[HSE06] AgHfZr (space group P4/nmm, No. 129): mean density of states in a window of roughly ±0.2 eV centred on EF = 0.916 states/eV per atom
[r2SCAN+rVV10+SOC] InAu₂Zr₃ (space group P4/mmm, No. 123): mean density of states in a window of roughly ±0.2 eV centred on EF = 0.832 states/eV per atom
[r2SCAN+SOC] TiW3CN3 (space group Pmm2): mean density of states in a window of roughly ±0.2 eV centred on EF = 0.259 states/eV per atom
[LDA] MgTaAu2 (space group P4/mmm), on the lattice of MgTaIr2: mean density of states in a window of roughly ±0.2 eV centred on EF = 0.544 states/eV per atom, average vF = 6.678 10⁵ m/s
[PBEsol] SnVZr (space group P4/nmm, No. 129), on the lattice of ZrTiSn: mean density of states in a window of roughly ±0.2 eV centred on EF = 0.615 states/eV per atom, orientationally averaged unscreened plasma frequency = 3.065 eV, ωp (basal plane) = 3.446 eV, bare c-axis plasma frequency ωp,c = 2.104 eV, (ρλ)_avg over directions = 19.33 10⁻¹⁶ Ω m², basal-plane ρλ = 15.56 10⁻¹⁶ Ω m²
[WC] In₃AgLa₂ (space group P3m1, No. 156), at 1.5 GPa: mean density of states in a window of roughly ±0.2 eV centred on EF = 0.234 states/eV per atom
[r2SCAN+SOC] AlW₂Nb₃ (space group P4/mmm, No. 123), on the lattice of V3W2Al: mean density of states in a window of roughly ±0.2 eV centred on EF = 0.533 states/eV per atom
[r2SCAN+rVV10+SOC] Cu₂PSe₄ (space group I4̄2m, No. 121): mean density of states in a window of roughly ±0.2 eV centred on EF = 0.784 states/eV per atom
[vdW-DF-cx] CuIrSc₂ (space group Fm3̄m, No. 225): mean density of states in a window of roughly ±0.2 eV centred on EF = 0.582 states/eV per atom, average vF = 4.880 10⁵ m/s
[rMS-RPBEl] MoGeO₂ (space group R3̄m, No. 166), -2% uniaxial strain along [11-20] (remark: doubtful): mean density of states in a window of roughly ±0.2 eV centred on EF = 0.332 states/eV per atom
[HISS] In₄AuPd₂ (space group C2/m, No. 12), +4.5% shear strain between [010] and [001]: mean density of states in a window of roughly ±0.2 eV centred on EF = 0.333 states/eV per atom, strain energy per atom = 5.214 meV per atom, tangential stress = 1.557 GPa
[PBEsol] TaW2Mo (space group Imm2): mean density of states in a window of roughly ±0.2 eV centred on EF = 0.379 states/eV per atom, average vF = 7.956 10⁵ m/s, G_VRH = 128.2 GPa, VRH-averaged elastic modulus E = 334.2 GPa, ν_VRH = 0.303, speed of sound (longitudinal, polycrystalline) = 5.213 km/s
[vdW-DF3-opt2] Ru₂Nb (space group P6̄m2, No. 187): mean density of states in a window of roughly ±0.2 eV centred on EF = 1.065 states/eV per atom
[PBEsol] SnInAg (space group Cm, No. 8): mean density of states in a window of roughly ±0.2 eV centred on EF = 0.394 states/eV per atom, average vF = 11.04 10⁵ m/s, orientationally averaged unscreened plasma frequency = 8.536 eV, (ρλ)_avg over directions = 9.057 10⁻¹⁶ Ω m²
[PBEsol] Ni₅Hf (space group Cmmm, No. 65): mean density of states in a window of roughly ±0.2 eV centred on EF = 1.031 states/eV per atom
[HSEsol] RuNb₅ (space group P4/mmm, No. 123): mean density of states in a window of roughly ±0.2 eV centred on EF = 0.646 states/eV per atom
[r2SCAN] Sc₂GeSe (space group R3̄m, No. 166), on the lattice of Sc2GeS: mean density of states in a window of roughly ±0.2 eV centred on EF = 0.177 states/eV per atom, average vF = 5.955 10⁵ m/s, orientationally averaged unscreened plasma frequency = 2.846 eV, ωp (basal plane) = 2.960 eV, bare c-axis plasma frequency ωp,c = 2.605 eV, (ρλ)_avg over directions = 37.90 10⁻¹⁶ Ω m²
[SG4] La4SnSe3 (space group I4/mmm), +0.8% uniaxial strain along [100]: mean density of states in a window of roughly ±0.2 eV centred on EF = 0.441 states/eV per atom, strain energy per atom = 0.900 meV per atom, uniaxial stress σ (positive in tension) = 1.269 GPa
[LDA] Mg2CoZn2In (space group C2/m): mean density of states in a window of roughly ±0.2 eV centred on EF = 0.478 states/eV per atom
[r2SCAN+SOC] ZrSc₂Zn (space group P4/mmm, No. 123): mean density of states in a window of roughly ±0.2 eV centred on EF = 0.983 states/eV per atom, average vF = 2.370 10⁵ m/s
[HSE06+D3(BJ)] CuZnI3Br (space group P1): mean density of states in a window of roughly ±0.2 eV centred on EF = 0.402 states/eV per atom
[PBEsol] CuZnGa (space group P-62m): mean density of states in a window of roughly ±0.2 eV centred on EF = 0.228 states/eV per atom, G_VRH = 25.06 GPa, VRH-averaged elastic modulus E = 69.65 GPa, C11 = 191.7 GPa, C12 = 76.72 GPa, C13 = 75.17 GPa
[SCAN] Sr2Au3Ge (space group R-3m), -0.75% biaxial strain in the (0001) plane: mean density of states in a window of roughly ±0.2 eV centred on EF = 0.386 states/eV per atom
[MS2] YZn₂ (space group Fd3̄m, No. 227): mean density of states in a window of roughly ±0.2 eV centred on EF = 0.661 states/eV per atom
[r2SCAN+SOC] Ti₄CP₂N (space group P3̄m1, No. 164): mean density of states in a window of roughly ±0.2 eV centred on EF = 0.428 states/eV per atom
[HSE06] ZnNiYSi₂ (space group I4̄m2, No. 119): mean density of states in a window of roughly ±0.2 eV centred on EF = 0.176 states/eV per atom, G_VRH = 80.30 GPa, VRH-averaged elastic modulus E = 197.8 GPa, C11 = 209.2 GPa, C12 = 71.39 GPa, C13 = 78.50 GPa
[WC] Ni₂Ir₂GeSi (space group P4mm, No. 99): mean density of states in a window of roughly ±0.2 eV centred on EF = 0.861 states/eV per atom
[r2SCAN] InZnSr₄ (space group P4/mmm, No. 123), -2.4% uniaxial strain along [001]: mean density of states in a window of roughly ±0.2 eV centred on EF = 0.737 states/eV per atom, strain energy per atom = 1.763 meV per atom, uniaxial stress σ (positive in tension) = -0.649 GPa
[HSE12] ZrHfSe₂Te₂ (space group P3̄m1, No. 164), +0.5% biaxial strain in the (0001) plane: mean density of states in a window of roughly ±0.2 eV centred on EF = 0.131 states/eV per atom
[LDA] D022 VAl3 (space group I4/mmm), -0.5% biaxial strain in the (110) plane: mean density of states in a window of roughly ±0.2 eV centred on EF = 0.240 states/eV per atom, average vF = 2.061 10⁵ m/s, strain energy per atom = 0.776 meV per atom, average in-plane stress (σxx + σyy)/2 (tensile > 0) = -1.809 GPa
[r2SCAN+SOC] SnHgCu₂Se₂Te₂ (space group Fmm2, No. 42): mean density of states in a window of roughly ±0.2 eV centred on EF = 0.067 states/eV per atom
[HSEsol] NbHfC₂ (space group R3̄m, No. 166), +3% biaxial strain in the (11-20) plane (remark: doubtful: the average over energy may be far from the value at the Fermi level itself, and can even change the other way): mean density of states in a window of roughly ±0.2 eV centred on EF = 0.286 states/eV per atom